| Compound | System | Method | Remark | s-projected atomic spin population (PAW sphere) [electrons] | p-orbital spin population in the atom's PAW sphere [electrons] |
|---|---|---|---|---|---|
| a-InGaZnO$_{4}$ (low density, 5.53 g/cc) | O atom (neighbours Zn at 1.88 Å (which has 4 O), In at 2.07 Å (4 O), In at 2.18 Å (5 O); 3.01 Å from the defect) at an O vacancy with one H 2.6 Å away (charge 0; as H on metal; the missing O was bonded to 4 In; the metals nearest to the vacant site are In at 2.1 Å, In at 2.2 Å, In at 2.6 Å, In at 2.7 Å and Ga at 3.6 Å) | HSE06 on r2SCAN geometries | a learned potential made the glass; this form is never the stable one in HSE06 | 0.003 | 0.053 |